First-principles data

TeSe2 (P21)
functional: r2SCAN+rVV10 and r2SCAN
elastic constant C11: 58.7 GPa
elastic constant C12: 11.2 GPa
elastic constant C13: 16.3 GPa
elastic constant C22: 22.9 GPa
elastic constant C23: 9.4 GPa
elastic constant C33: 20.0 GPa

cubic ordered In0.25Al0.75As (P-43m)
functional: r2SCAN meta-GGA
elastic constant C11: 107 GPa
elastic constant C12: 53.2 GPa
elastic constant C44: 51.9 GPa

orthorhombic MnSr2As2 (Cmc2_1)
functional: r2SCAN+rVV10 and HSE06
elastic constant C11: 95.9 GPa
elastic constant C12: 31.0 GPa
elastic constant C13: 30.6 GPa
elastic constant C22: 74.1 GPa
elastic constant C23: 33.4 GPa
elastic constant C33: 67.1 GPa

orthorhombic GdCsSiS4 (P2_12_12_1)
functional: r2SCAN+rVV10 and HSE06
elastic constant C44: 12.0 GPa
elastic constant C55: 7.6 GPa
elastic constant C66: 16.4 GPa

trigonal Mn5Mg7O12 (P3m1)
functional: r2SCAN+U and HSE06
elastic constant C11: 301 GPa
elastic constant C12: 92.1 GPa
elastic constant C13: 88.0 GPa
elastic constant C33: 333 GPa
elastic constant C44: 89.4 GPa
elastic constant C14: -14.8 GPa

CaLaGa3OS6 (P21)
functional: r2SCAN meta-GGA
elastic constant C46: 0.5 GPa

cubic IrBaNaH6 (F-43m)
functional: r2SCAN meta-GGA
elastic constant C11: 64.1 GPa
elastic constant C12: 22.6 GPa
elastic constant C44: 12.7 GPa

orthorhombic FeLiSe4O10 (Pnc2)
functional: r2SCAN+U and HSE06
elastic constant C44: 35.3 GPa
elastic constant C55: 30.1 GPa
elastic constant C66: 48.4 GPa

orthorhombic GeO2 (Pna2_1)
functional: r2SCAN meta-GGA
elastic constant C11: 45.0 GPa
elastic constant C12: 12.5 GPa
elastic constant C13: 5.3 GPa
elastic constant C22: 38.8 GPa
elastic constant C23: 8.6 GPa
elastic constant C33: 52.1 GPa

tetragonal HgCuAgSiS4 (I-4)
functional: r2SCAN meta-GGA
elastic constant C11: 94.7 GPa
elastic constant C12: 64.4 GPa
elastic constant C13: 61.5 GPa
elastic constant C33: 85.5 GPa
elastic constant C44: 27.8 GPa
elastic constant C66: 32.2 GPa

α-quartz-type FePO4 (P3121)
functional: r2SCAN+U and HSE06
elastic constant C11: 42.5 GPa
elastic constant C12: 13.6 GPa
elastic constant C13: 14.2 GPa
elastic constant C33: 68.9 GPa
elastic constant C44: 23.3 GPa
elastic constant C14: 5.0 GPa

rhombohedral Cr2NiGeO6 (R3)
functional: r2SCAN+U and HSE06
elastic constant C15: 7.6 GPa